Computed values

DFT (r2SCAN) predicts that BaSrSTe (space group R3m) has an elastic constant C13 of 27.35 GPa, an elastic constant C33 of 63.70 GPa, an elastic constant C44 of 31.14 GPa, a Poisson's ratio (Hill average) of 0.248, a longitudinal speed of sound in a polycrystal of 3.944 km/s and a transverse speed of sound in a polycrystal of 2.282 km/s.
DFT (r2SCAN) gives CaScS2 (space group R-3m) an elastic constant C13 of 51.99 GPa, an elastic constant C33 of 144.2 GPa, an elastic constant C44 of 70.49 GPa, a Poisson's ratio (Hill average) of 0.216, a longitudinal speed of sound in a polycrystal of 7.127 km/s and a transverse speed of sound in a polycrystal of 4.289 km/s.
DFT (r2SCAN) predicts that Zr₂WAl (space group P4/mmm) has an elastic constant C13 of 97.89 GPa, an elastic constant C33 of 178.9 GPa, an elastic constant C44 of 65.02 GPa, a Poisson's ratio (Hill average) of 0.304, a longitudinal speed of sound in a polycrystal of 5.014 km/s and a transverse speed of sound in a polycrystal of 2.663 km/s.
DFT (LDA) gives Rb₂MgCl₂Br₂ (space group I4/mmm) an elastic constant C13 of 12.87 GPa, an elastic constant C33 of 49.32 GPa, an elastic constant C44 of 3.34 GPa, a Poisson's ratio (Hill average) of 0.338, a longitudinal speed of sound in a polycrystal of 3.370 km/s and a transverse speed of sound in a polycrystal of 1.668 km/s.
DFT-PBEsol gives MgZn3SeTe3 (space group P3m1) (on the lattice of MgCd3SeTe3) an elastic constant C13 of 7.98 GPa, an elastic constant C33 of 55.36 GPa, an elastic constant C44 of 15.14 GPa, a Poisson's ratio (Hill average) of 0.207, a longitudinal speed of sound in a polycrystal of 3.130 km/s and a transverse speed of sound in a polycrystal of 1.903 km/s.
DFT (r2SCAN) predicts that SrIn₂CdCl₆ (space group R3) has an elastic constant C13 of 17.00 GPa, an elastic constant C33 of 19.74 GPa, an elastic constant C44 of 6.86 GPa, a Poisson's ratio (Hill average) of 0.407, a longitudinal speed of sound in a polycrystal of 2.819 km/s and a transverse speed of sound in a polycrystal of 1.117 km/s.
DFT-PBEsol predicts that BaCaBiBr (space group R3̄m) (constrained to the BaCaSbBr lattice) has an elastic constant C13 of 24.44 GPa, an elastic constant C33 of 41.84 GPa, an elastic constant C44 of 19.38 GPa, a Poisson's ratio (Hill average) of 0.321, a longitudinal speed of sound in a polycrystal of 3.112 km/s and a transverse speed of sound in a polycrystal of 1.599 km/s.
DFT (r2SCAN) predicts that TiCu₂Al (space group P4/mmm) has an elastic constant C13 of 117.0 GPa, an elastic constant C33 of 179.6 GPa, an elastic constant C44 of 111.5 GPa, a largest spin moment on one atom of 0.746 μB, a Poisson's ratio (Hill average) of 0.276 and a longitudinal speed of sound in a polycrystal of 6.196 km/s.